Task: estimate the HSE06 (partly with r²SCAN force constants) + T-matrix and Boltzmann transport result for a substitutional nitrogen impurity at the carbon site in 4H-carborundum (space group P63mc) (4H phase, 1×10²⁰ cm⁻³ defects on C h sites, charge state +1, without free-carrier scattering) (remark: the same calculation in r2SCAN missed its lab check on dopants that give free carriers).
Answer: mean phonon-defect scattering rate from the mass change alone (2 THz) 0.00035 ns⁻¹, mean phonon-defect scattering rate from the mass change alone (3 THz) 0.0018 ns⁻¹, mean phonon-defect scattering rate from the mass change alone (4 THz) 0.0058 ns⁻¹, mean phonon-defect scattering rate from the mass change alone (6 THz) 0.032 ns⁻¹, mean phonon-defect scattering rate from the mass change alone (8 THz) 0.17 ns⁻¹ and mean phonon-defect scattering rate from the mass change alone (12 THz) 0.21 ns⁻¹

Q: What does r²SCAN+rVV10 give for the reaction CoCp2 → C10H9Co* + H* (by C-H scission; CoCp2 = bis(cyclopentadienyl)cobalt) at a full inhibitor layer of (dimethylamino)trimethylsilane (bound by SiMe3(NMe2) → SiC5H14N* + ½ H2; 2.0 per nm²) on bare Co(0001) (1.47 nm² cell) (remark: the inhibitors move aside, over an unknown barrier)?
A: The Bader charge of the reacting Co atom at the transition state is 0.06 e, the Bader charge of the reacting C atom at the transition state is -0.20 e and the Bader charge of the reacting H atom at the transition state is -0.07 e.

Q: What does ωB97M-V//ωB97X-D3(BJ) give for the dissociation of BrCN into CBr and N in the gas phase (parent molecule: cyanogen bromide) (remark: not checked against measurements)?
A: The bond dissociation energy at 0 K is 8.10 eV.

Task: estimate the ωB97M-V/SMD//B3LYP-D4 result for Si-C bond breaking in the Si(OH)3-CH2SiH3 model cluster for SiC or SiCO (etchant: HF, solvent: water) (1 further explicit water, etchant at 1 mol/L, dissociative path) (remark: this method missed its lab check).
Answer: Gibbs energy barrier at 25 °C (largest rise from the reactants or any minimum reached first) 164.6 kJ/mol, log10 of the Eyring rate per bond in s⁻¹ (25 °C, 1 mol/L of etchant) -16.0 and log10 of the second-order Eyring rate constant per bond in L mol⁻¹ s⁻¹ (25 °C, dilute limit) -16.0

Task: estimate the r²SCAN+rVV10 result for the short-circuited NiSi2/o-HfO2/NiSi2 heterostructure (polar Pca2_1 phase, Ni-terminated electrodes, all layers (001)-oriented) (tFE = 8 cation layers, NiSi2 (fluorite type) strained to match the FE, single domain, abrupt electrode/FE interfaces, P = 0 for cubic fluorite) (remark: this method missed its lab check; the electrode is strained by up to 6.7%; includes any change in the interface's bonding).
Answer: change in the electron barrier on polarization switching (pointing away from the electrode minus toward it) -0.11 eV, change in the electron barrier on polarization switching (pointing away from the electrode minus toward it, scaled to a thick film) -0.10 eV and effective screening length -0.008 Å

Q: What does transition-state theory on r²SCAN-D4//PBE0-D3(BJ) give for the gas-phase reaction GeH3(NEtMe) → GeH2 + HNEtMe (remark: not checked against measurements)?
A: The log10 of the high-pressure rate constant in s⁻¹ (200 °C) is -8.4, the log10 of the high-pressure rate constant in s⁻¹ (300 °C) is -4.6 and the log10 of the high-pressure rate constant in s⁻¹ (400 °C) is -1.9.

Task: estimate the r²SCAN on HSE06 geometries result for a substitutional arsenic impurity at the aluminum site in sapphire (aluminum(III) oxide) (charge -3, spin 1/2, about C1 symmetry, nucleus: O with 3 Al at 1.81 to 1.85 Å and 1 As at 1.99 Å, 1.99 Å from the atom with the most spin) (remark: this charge is never the stable one).
Answer: quadrupole coupling eQVzz/h of ¹⁷O -1.45 MHz and net spin on the atom (in its Voronoi cell) 0.074 electrons

Task: estimate the r²SCAN result for Cl on Si's site in diamond cubic Si (space group Fd-3m) (in its lowest form at each charge).
Answer: relaxation volume (charge 0) 11.9 Å³, slope of the formation energy with tensile biaxial strain in the (001) plane (charge 0, minimum over orientations) -93 meV/%, slope of the formation energy with tensile biaxial strain in the (001) plane (charge 0, maximum over orientations) -87 meV/%, slope of the formation energy with tensile strain under uniaxial stress along [110] (charge 0, minimum over orientations) -60 meV/% and slope of the formation energy with tensile strain under uniaxial stress along [110] (charge 0, maximum over orientations) -27 meV/%

Task: estimate the ωB97M-V//r²SCAN+rVV10 result for SiH2I2 adsorbed on α-cristobalite SiO2(101) with 4.9 Si-CH3 per nm² (coverage 0.61 per nm², intact) (remark: not checked against measurements).
Answer: adsorption energy (negative if bound) -0.46 eV

Q: What does r²SCAN+rVV10 give for Hf(MeCp)2Me(OMe) adsorbed on TiN(111), with a full layer of O in the places of the next N, and H on one O in three (molecular adsorption, coverage 0.62 nm⁻²) (remark: an idealized termination)?
A: The net Bader charge on the adsorbate is 0.05 e and the work function change on adsorption is -0.07 eV.

Task: estimate the PBE0-D3(BJ)/SMD//B3LYP-D4 with no outer waters result for [Ti(OH)4(H2O)2](aq) + CH4N2O(aq) = [TiO(CH4N2O)(OH)2(H2O)2](aq) + H2O (ligand, in any protonation state: urea) (remark: not checked against measurements, and ωB97M-V/SMD's mean absolute error on binding constants is 8.1 log units).
Answer: log10 of the equilibrium constant at 25 °C 0.7

Q: What does DFT-LDA give for Al0.67Sc0.33N (wurtzite), Ca content 8.33% and Hf content 8.33% of cation sites (fully relaxed, single Al24Sc16Hf4Ca4N48 SQS)?
A: The longitudinal sound speed along c at open circuit is 7.06 km/s.